Computed values

DFT (r2SCAN) predicts that Cs2AgGaF6 [Fm-3m] has a formation energy from the elements of -2.7 eV atom⁻¹. r²SCAN+U predicts that orthorhombic perovskite MgTiO3 [Pnma] has a formation energy from the elements of -3.2 eV atom⁻¹. Measurements on MgTiO3 (geikelite, R-3) find a formation enthalpy of -1572.8 kJ/mol, or -3.2602 eV/atom (298.15 K). DFT (r2SCAN) gives monoclinic TaSbO$_4$ [P2$_1$/c, #14] a formation energy from the elements of -2.4 eV atom⁻¹. r²SCAN+U gives rhombohedral Cr$_2$FeLiO$_6$ [R3, #146] a formation energy from the elements of -1.9 eV atom⁻¹. r²SCAN+rVV10 predicts that CsCu2S2 [I4/mcm] has a formation energy from the elements of -0.6 eV atom⁻¹. DFT (r2SCAN) gives Li10Sc3TeBr17 [P2/m] a formation energy from the elements of -1.8 eV atom⁻¹. r²SCAN+rVV10 predicts that NaCl-type NaH has a formation energy from the elements of -0.3 eV atom⁻¹. In the lab, NaH (Fm-3m) shows a formation enthalpy of -13.7 kcal/mol, or -0.297 eV/atom (rock-salt, 298 K). DFT (r2SCAN) gives trigonal Na$_3$SbF$_2$ [P-3m1, #164] a formation energy from the elements of -2.0 eV atom⁻¹.